P4/mmm K2PtCl4(100) on P-3m1 MgI2(0001)
functional: r²SCAN+rVV10 with HSE06 band edges
valence band offset ΔEv (positive if lower in the substrate): 1.21 eV
conduction band offset ΔEc (positive if lower in the substrate): 0.141 eV

monoclinic Al2O3(100) on top of AlP(110)
functional: r²SCAN+rVV10 with HSE06 band edges
valence band offset ΔEv (positive if lower in the substrate): -2.69 eV
conduction band offset ΔEc (positive if lower in the substrate): 1.69 eV

Cs2HgO2(001) on top of hexagonal MoTe2(0001)
functional: r²SCAN+rVV10 with HSE06 band edges
valence band offset ΔEv (positive if lower in the substrate): 0.197 eV
conduction band offset ΔEc (positive if lower in the substrate): 2.40 eV

NaHF2(01-12) on top of InSe(0001) (P6_3/mmc)
functional: r²SCAN+rVV10 with HSE06 band edges
valence band offset ΔEv (positive if lower in the substrate): -4.21 eV
conduction band offset ΔEc (positive if lower in the substrate): 4.08 eV